First-principles data

NdZnSbO in P4/nmm was studied in r2SCAN meta-GGA, where its density equals 6.94 g/cm³ and its energy above competing phases equals -45 meV/atom. cubic CTa3V3 in Fd-3m, No. 227 was studied in r2SCAN meta-GGA, where its bulk modulus equals 229 GPa. Within HSE06 hybrid DFT, monoclinic As4Na2SnZn3 in Cm, No. 8 is found to have a calculated band gap of 0.27 eV. Within r²SCANh, rhombohedral Mo2O3 in R-3c, No. 167 is found to have a formation energy of -1.86 eV per atom. cristobalite-like GeSe2 in I-42d, No. 122 was studied in r²SCAN+rVV10, where its volume equals 27.0 Å³ per atom. Within r2SCAN meta-GGA, a neutral missing O atom (V_O) in trigonal O6Ti2W in P-31m, No. 162 is found to have a change of the net moment by a vacancy of 2.02 μB. Within r2SCAN meta-GGA, tetragonal GeNiPt2 in I4/mmm, No. 139 is found to have a density of 15.64 g/cm³, an energy above competing phases of 116 meV/atom, a cohesive energy of 5.19 eV/atom and a states at Fermi level of 0.49 per eV per atom. La5PtSe4 in I4/mmm was studied in HSE06 hybrid DFT, where its formation energy equals -1.99 eV per atom.